compound  space group  case  theory  remark  result
PuBr3  Cmcm  -  r2SCAN-L  -  highest spin moment of any atom 5.033 Bohr magnetons
monoclinic ZrAuGe2  C2/m, monoclinic  Hg incorporated on the Au sublattice (HgAu), sublattice concentration 1/8  SevenNet-l3i5 (machine-learned potential)  -  substitutional energy 0.8 eV
GaAl3As4  R3m  neutral Al vacancy (site 3 of 6), 48-atom cell, from the pure elements  HSE06  doubtful: it includes the strain energy of another functional's geometry  energy of formation 5.1 eV
MgWRh2  P4/mmm  -  HSE06  -  DOS within ~0.4 eV of EF 0.484 states/eV per atom
triclinic ZnFePO5  P-1, triclinic  neutral missing O atom (VO) (site 4 of 5), simulation box of 32 atoms  HISS  -  calculated max. energy gap near EF 2.941 eV; calculated E_LUMO − E_HOMO 2.941 eV; net magnetic moment of the simulation cell (spin only) 0.000 Bohr magnetons; highest spin moment of any atom 4.169 Bohr magnetons
PdAu4Ag3  I4/mmm  (100) surface, 8.1 Å film  EAM (force field)  -  surface energy γ 1.1 J/m²
L12 MnPt3  -  As incorporated on the Mn sublattice (AsMn), sublattice concentration 1/8  r2SCAN  -  substitutional energy 2.1 eV
triclinic ordered Cu2Zn0.5Cd0.5SiS2Se2  P1, triclinic  -  AM05  -  conduction-band effective mass 0.15 m₀
monoclinic ordered Ba0.5Sr0.5Bi2O6  C2/m, monoclinic  -  r2SCAN  -  conduction-band effective mass 0.44 m₀
tetragonal Hf3S  I-4, tetragonal  -  r2SCAN  -  DOS within ~0.4 eV of EF 0.611 states/eV per atom
ScAgSe2  P212121  (100) surface, 6.0 Å film  r2SCAN+D3(BJ)  -  ionization potential 5.5 eV
tetragonal Y2PdGa  P4/mmm, tetragonal  (110)-oriented surface, slab thickness = 4.9 Å  PBEsol  -  surface energy γ 1.2 J/m²
monoclinic LiTlCl4  C2/m, monoclinic  2D sheet, 2 layers thick  rVV10  doubtful  harmonic average of the effective mass of holes over crystal directions 7.247 m₀
cubic Ni2GeS4  Fd-3m, cubic  -  r2SCAN  -  DOS within ~0.4 eV of EF 0.699 states/eV per atom
monoclinic IrRhAl6  C2/m, monoclinic  -  r2SCAN  -  crystal density 6.236 g/cm³; average nearest-neighbor distance 2.501 Å; unit-cell edge length a 17.15 Å; b-axis length 4.261 Å; c-axis lattice parameter 7.379 Å; angle between the a and c axes of the conventional cell 115.5 degrees
orthorhombic SrSiO3  Pna21, orthorhombic  Ge incorporated on the Si sublattice (GeSi), sublattice concentration 1/8  MACE-MPA-0 (machine-learned potential)  -  substitutional energy 3.5 eV
monoclinic ordered TlBr0.6I0.4  C2/m, monoclinic  neutral missing Tl atom (VTl) (next to 4 Br, 2 I and 1 Tl), simulation box of 30 atoms  r2SCAN  -  average outward displacement of the defect's nearest neighbors 0.043 Å; largest displacement of a host atom 0.188 Å
cubic MgIrRhAl  F-43m, cubic  (110)-oriented surface, slab thickness = 4.3 Å  vdW-DF2  -  surface energy γ 1.5 J/m²
tetragonal ordered Cd0.6Hg0.4S0.8Se0.2  I-4m2, tetragonal  (100)-oriented surface, slab thickness = 4.2 Å  r2SCAN+D3(BJ)  -  calculated lowest direct bandgap 1.759 eV
orthorhombic ordered CaRh2In0.5Ga1.5  C222, orthorhombic  La incorporated on the Ca sublattice (LaCa), sublattice concentration 1/6  r2SCAN+SOC  -  DOS within ~0.4 eV of EF 0.406 states/eV per atom
monoclinic RhAuGa3  C2/m, monoclinic  (110)-oriented surface, slab thickness = 4.4 Å  optB88-vdW  doubtful: it includes the strain energy of another functional's geometry  surface energy γ 0.8 J/m²
monoclinic ordered Mg0.4Zn0.6S0.2Se0.8  Cm, monoclinic  -  PET-OMat-S (machine-learned potential)  -  mean atomic volume 24 Å3/atom
rhombohedral InGa4Al2P7  R3m, rhombohedral  neutral antisite In on the P sublattice (InP) (site 3 of 7), 42-atom cell, chemical potentials of the pure elements  r2SCAN+D4  doubtful: it includes the strain energy of another functional's geometry  energy of formation 4.2 eV
cubic ZrTaNi4  F-43m, cubic  -  PET-OMat-S (machine-learned potential)  -  arithmetic mean of the Voigt and Reuss shear moduli 66.38 GPa; VRH Young's modulus 178.0 GPa; single-crystal elastic constant C11 266.4 GPa; single-crystal elastic constant C12 146.9 GPa; single-crystal elastic constant C44 71.19 GPa; maximum phonon frequency at Γ (simulation cell) 361.8 cm^-1